Simulation summary

When a (11$\bar{1}$) slab of silver lanthanum double tungstate (LaAgW$_{2}$O$_{8}$) (space group C2/m) (2 O termination above WO, from the bulk band edges) is calculated with DFT-r2SCAN, the CBM depth below vacuum is 3.2 eV.